DFT results

Task: estimate the v2-sregTM result for the ThCr2Si2-type HoFe2Si2 (100) surface in #139 (3.9 Å thick film).
Answer: net spin moment 1.47 μB per atom

Task: estimate the PET-MAD-S 1.6 (machine-learned potential) result for NbV7W6 in Pm.
Answer: bulk modulus B0 190 GPa

Task: estimate the DFT-r2SCAN result for the Mg(Cd) defect (3-fold site) in NaCd4As3 in #166 (1-in-16 replacement).
Answer: substitution energy -1.03 eV

Q: What does DFT-r2SCAN give for the Vac(Co)× defect (site 1 of 2) in MgCo6Zn6 in #71 (26 atoms/cell)?
A: The mean outward relaxation of the nearest neighbours around the defect is -0.034 Å and the displacement d_max of the most displaced host atom is 0.213 Å.

Q: What does DFT-PBEsol give for the Bi(Sn)× defect in Ba3Sn2BiO9 in #164 (30-atom supercell, elemental reference states)?
A: The E_form is 2.29 eV.

Task: estimate the DFT-r2SCAN result for Ti4CN2 in #1.
Answer: atomic volume 11.0 Å³ per atom

Q: What does PET-OMat-S+D3(BJ) (machine-learned potential) give for the Sb(Pt) defect (site 1 of 2) in SnPt3Se8 in #12 (1-in-6 replacement) (remark: doubtful: it relaxed to a cell whose proportions differ from the given one's by over 8%)?
A: The substitution energy is 0.82 eV.

Task: estimate the r²SCAN+D3(BJ) result for the TiAgIn (11-20) surface in #194 (7.0 Å thick film).
Answer: surface formation energy 1.50 J/m^2

Q: What does PBEsol+SOC give for the GdP5 (001) surface in #11 (5.2 Å thick film) (remark: doubtful: the cells may differ in a second way, such as a distortion that only some of them made, so their differences needn't come from the stated change)?
A: The work function φ is 4.80 eV.

Q: What does optPBE-vdW give for the NiAs-type IrSb (11-20) surface (10.0 Å thick film)?
A: The DOS near EF (about ±0.2 eV) is 0.508 states/eV per atom.

Task: estimate the DFT (LDA) result for the Al(i)× defect in Mg9In2Al in #123 (48-atom supercell, elemental reference states) (remark: doubtful: it includes the strain energy of another functional's geometry).
Answer: E_form 1.32 eV

Task: estimate the DFT-HSE06 result for the S(O) defect (next to 2 Te) in CaTeO4 in #60 (1-in-32 replacement).
Answer: computed largest energy gap near the Fermi level 3.863 eV and computed energy gap between occupied and unoccupied states 3.863 eV

Task: estimate the DFT-PBEsol result for the (010) surface of HgZn3STe3 in Amm2 (8.5 Å film).
Answer: ionization energy 5.14 eV

Task: estimate the SOGGA result for La5TlSeS3 in #8.
Answer: DOS near EF (about ±0.4 eV) 0.489 states/eV per atom and ΔH_mix relative to La5TlSe4 (I4/m) and La5TlS4 (I4/m) 4.615 meV per atom

Q: What does DFT-HSE06 give for In3Ga2SbAs4 in Cm?
A: The computed bandgap is 0.24 eV.

Task: estimate the DFT-PBEsol result for Gd2Ge2O7 in C2/m (remark: doubtful).
Answer: harmonic mean of the directional hole effective masses 2.252 m_0

Q: What does optB88-vdW give for Ti2PdGe2 in P4/mbm?
A: The DOS near EF (about ±0.4 eV) is 0.716 states/eV per atom.

Q: What does DFT-PBEsol give for Fe3Co4Ge2 in #164?
A: The elastic stiffness constant C13 is 120.9 GPa, the elastic stiffness constant C33 is 394.3 GPa, the elastic stiffness constant C44 is 76.73 GPa, the largest on-site spin moment is 2.783 μB, the ν_VRH is 0.323 and the longitudinal sound velocity vl (polycrystalline) is 6.048 km/s.

Task: estimate the DFT-PBEsol result for Nb4Ru5Zn in #123.
Answer: lowest zone-center optical phonon frequency (negative if imaginary) 58.06 1/cm

Task: estimate the DFT-r2SCAN result for the Mn(Ag) defect in tetragonal AgGaS2 (1-in-8 replacement) (remark: doubtful: the moment doesn't fit the electron count, so bands are partly filled on this k-mesh).
Answer: total magnetic moment per cell 4.523 μB and largest on-site spin moment 4.141 μB

Task: estimate the DFT (LDA) result for the Zr2TaRh (110) surface in #123 (9.3 Å thick film) (remark: doubtful: it includes the strain energy of another functional's geometry).
Answer: surface formation energy 2.06 J/m^2

Task: estimate the RPA@r²SCAN result for Ga3SiCN3 in #6.
Answer: E_form -0.59 eV per atom

Q: What does DFT-PBEsol give for the ordered Cd0.25Zn0.75O (100) surface in #121 (11.7 Å thick film)?
A: The surface formation energy is 1.88 J/m^2.

Task: estimate the HISS result for the F(O) defect (next to 1 Cu and 2 W) in CuGaW2O8 in #15 (1-in-32 replacement) (remark: doubtful).
Answer: computed largest energy gap near the Fermi level 1.613 eV